{"compound": "Co5Pd3", "space_group": "I4/mmm, #139", "method": "r²SCAN-L", "density of states within about 0.4 eV of the Fermi level [states/eV per atom]": 0.993, "spin polarisation near the Fermi level [%]": -73.01, "largest spin moment on one atom [μB]": 1.864}
{"compound": "Sc5SeS5", "space_group": "C2/m, #12", "method": "v2-sregTM", "density of states within about 0.4 eV of the Fermi level [states/eV per atom]": 0.387}
{"compound": "Mg12AuIn3", "space_group": "P4/mmm, #123", "method": "r²SCAN+SOC", "density of states within about 0.4 eV of the Fermi level [states/eV per atom]": 0.399}
{"compound": "Si8C7Ge", "space_group": "Pmm2", "system": "N substituting for C (site 2 of 5), 1 in 14", "method": "DFT-PBEsol", "density of states within about 0.4 eV of the Fermi level [states/eV per atom]": 0.111}
{"compound": "L12 Pt3Sn", "system": "Sc substituting for Sn, 1-in-8 replacement", "method": "OFR2", "density of states within about 0.4 eV of the Fermi level [states/eV per atom]": 0.378}
{"compound": "SnTiNb2S8", "system": "neutral missing Nb atom (site 1 of 2) in a sheet, supercell of 36 atoms", "method": "DFT-r2SCAN", "density of states within about 0.4 eV of the Fermi level [states/eV per atom]": 0.223}
{"compound": "Ir3B2", "space_group": "Fdd2, #43", "system": "neutral interstitial He, supercell of 30 atoms", "method": "MS0", "density of states within about 0.4 eV of the Fermi level [states/eV per atom]": 0.541}
{"compound": "trizinc diantimonide", "space_group": "P-1, #2", "method": "vdW-DF3-opt1", "density of states within about 0.4 eV of the Fermi level [states/eV per atom]": 0.079}
{"compound": "SrZnInGa2", "space_group": "C2, #5", "method": "DFT-PBEsol", "density of states within about 0.4 eV of the Fermi level [states/eV per atom]": 0.304}
{"compound": "tantalum disulphide", "space_group": "R-3m, #166", "method": "HSE06+D3(BJ)", "density of states within about 0.4 eV of the Fermi level [states/eV per atom]": 0.383}
{"compound": "K2AuBr4", "space_group": "P4/mmm", "system": "neutral Br-on-Au antisite, 28-atom cell", "method": "DFT-PBEsol", "density of states within about 0.4 eV of the Fermi level [states/eV per atom]": 0.314}
{"compound": "ZnAl5S8", "space_group": "I-4m2", "system": "neutral Zn-on-S antisite (next to 3 Al and 1 Zn), 28-atom cell", "method": "DFT (LDA)", "density of states within about 0.4 eV of the Fermi level [states/eV per atom]": 0.190}